DFT results

Task: estimate the transition-state theory on r2SCAN+rVV10 result for the reaction C3H9Si* + H2 → C3H10Si + H* at a full inhibitor layer of (diethylamino)trimethylsilane (bound by SiMe3(NEt2) + H* → SiC3H9* + C4H11N; 0.7 per nm²) on methylated amorphous SiO2 as a model for SiOCH, with 2.8 Si–CH3 nm⁻² and 1.4 OH nm⁻² (surface cell area 1.45 nm², p = 10 Pa) (remark: this method missed its lab check on layers' densities and losses; one patch of a glass that a learned potential made; the slab may have a lower form).
Answer: Arrhenius activation energy referenced to the adsorbed state at 250 °C 2.59 eV, log10(ν / s⁻¹) of the reaction out of the adsorbed state at 250 °C 10.5, log10 of the rate constant from the adsorbed state in s⁻¹ at 250 °C -14.5, log10 kr (reverse reaction, kr in s⁻¹) at 250 °C -2.9, Arrhenius activation energy for desorption of the gaseous product at 250 °C 0.35 eV and log10 of the pre-exponential of the product desorption step in s⁻¹ at 250 °C 15.7